## hexagonal boron nitride, N_B, total spin moment of 0 μB in the +2 charge state and 1 μB in the +1 charge state
r2SCAN results
remark: one charge would lose its carrier to a band; this method missed its lab check
transition level above valence band (+2/+1): -0.10 eV
transition level below conduction band (+2/+1): 4.89 eV

## cristobalite-like germanium(IV) selenide (I-42d), Mo_i
HSE06 results
remark: a lower state may be missing; less sure for a partly filled d or f shell; the host's gap may be too narrow; this method missed its lab check
transition level above valence band (+3/+2): 0.43 eV
transition level below conduction band (+3/+2): 2.02 eV
transition level above valence band (+2/+1): 1.21 eV
transition level below conduction band (+2/+1): 1.24 eV
transition level above valence band (+1/0): 1.62 eV
transition level below conduction band (+1/0): 0.83 eV